We ran HSE06-D3(BJ)//r2SCAN+rVV10 on the reaction O-B(NMe2)2* + H2O → O-B(NMe2)(OH)* + HNMe2 (co-reactant's ligand exchange; following O-H* + B(NMe2)3 → O-B(NMe2)2* + HNMe2; the grafted B is bonded to one O of the surface) on α-cristobalite SiO<sub>2</sub>(101) with a single-silanol density of 4.9 nm⁻² (1.63 nm² cell) (remark: not checked against measurements) and found that its pre-reaction adsorption energy (negative = energetically favorable) is -0.74 eV, its energy of reaction ΔE<sub>r</sub> (reactants and products both separated) is -0.25 eV, its ΔE from infinitely separated reactants to infinitely separated products for the best of the sites tested is -0.55 eV, its reaction energy from isolated reactants to adsorbed products (before desorption) is -0.86 eV and its gaseous product desorption energy is 0.61 eV.